| crystal | system | functional | maximum harmonic vibrational wavenumber [cm^-1] |
|---|---|---|---|
| [Ge(C6H4O2)2(H2O)2]⁰(aq) | octahedral, singlet, ligand bound by 4 phenolic O; ligand, in any protonation state: catecholate | B3LYP-D4/C-PCM with no outer waters | 3785 |